Task: estimate the r2SCAN+rVV10 result for CsAgO (space group I4/mmm, No. 139) (evaluated at temperature T = 300 K).
Answer: a-axis phonon thermal conductivity κph 1.4 W/m-K, lattice thermal conductivity along the b axis 1.4 W/m-K and lattice thermal conductivity along the c axis 1.7 W/m-K

Q: What does DFT (r2SCAN) give for MgCdS2 (space group I-42d) (at 300 K)?
A: The size of cubic forces relative to harmonic forces in per cent for classical thermal motion is 22, the percentage contribution of four-phonon processes to the scattering of heat-carrying phonons is 14 and the percentage contribution of tunneling to thermal conductivity is 2.

Task: estimate the DFT (r2SCAN) result for Cu2BeSnTe4 (space group I-4, No. 82).
Answer: mean static relative permittivity εs 14.7, average polar phonon energy 24 meV and mean phonon energy 20 meV

Q: What does DFT (r2SCAN) give for SrBeF4 (space group P21/c) (at 300 K)?
A: The ω at 50% κph accumulation is 52 cm-1 and the ω at 90% κph accumulation is 236 cm-1.

Q: What does HSE06 + spin-orbit coupling give for negative charge carriers (e⁻) in Hg3CdS4 (space group I-42m, No. 121)?
A: The thermopower at 600 K for a doping level of 1e+18 cm⁻³ is -281 μV/K and the thermopower at 600 K for a doping level of 1e+19 cm⁻³ is -118 μV/K.

Q: What does DFT (r2SCAN) give for SrMg2CrN4 (space group Pmn21, No. 31) (evaluated at temperature T = 300 K)?
A: The frequency ω at which the normalized cumulative κL of 100 nm grains reaches 50% is 76 cm-1 and the frequency ω at which the normalized cumulative κL of 100 nm grains reaches 90% is 260 cm-1.

Q: What does DFT (r2SCAN) give for Ca2GaRhO5 (space group Cmc21, No. 36) (evaluated at temperature T = 600 K)?
A: The median group velocity of heat-carrying phonons along the direction of lowest thermal conductivity is 2.2 km/s and the median lifetime of heat-carrying phonons along the direction of lowest thermal conductivity is 4.1 ps.

Q: What does hybrid DFT (HSE06) give for (VO)2F4·3H2O (space group C2/c)?
A: The ε∞ is 2.50, the refractive index is 1.58, the optical anisotropy Δn is 0.063, the R (below Eg) is 0.051 and the electronic polarizability is 12.4 Å³ per formula unit.

Q: What does DFT (r2SCAN) give for Ba2Hf3O8 (space group C2/m, No. 12) (evaluated at temperature T = 600 K)?
A: The phononic part of the thermal conductivity is 2.8 W/m-K, the kL (no isotope scattering) is 2.8 W/m-K, the lattice thermal conductivity κL for 100 nm grains is 2.2 W/m-K, the lattice thermal diffusivity is 1.2 mm²/s, the isochoric heat capacity per unit volume is 2.38 MJ/(m³ K) and the heat-capacity-weighted relative anharmonic linewidth (% of phonon frequency) is 4.9.

Task: estimate the DFT (r2SCAN) result for LaSiO3F (space group P-62c, No. 190) (remark: signs depend on the cell's orientation).
Answer: second-order non-linear optical coefficient d11 1.22 pm/V

Q: What does r2SCAN+rVV10 give for Ag2SbF8 (space group C2/m, No. 12) (remark: has imaginary modes)?
A: The lowest phonon frequency ω_min (imaginary shown as negative) is -65 cm-1.

Task: estimate the HSE06 + spin-orbit coupling result for negative charge carriers (e⁻) in CaZn(AsO4)(OH) (space group P212121, No. 19).
Answer: thermopower at 600 K for a doping level of 1e+18 cm⁻³ -470 μV/K, thermopower at 600 K for a doping level of 1e+19 cm⁻³ -275 μV/K and thermopower at 600 K for a doping level of 1e+20 cm⁻³ -108 μV/K